Compound	Space group	Case	Method	Eb (isolated defects minus complex) for EF = Ev + Eg/2 [eV]	Eb (isolated defects minus complex) for n-type limit, EF = Ec [eV]
hafnium oxide	Pca2₁	Mg_Hf-La_Hf complex	HSE06	-0.20	-0.20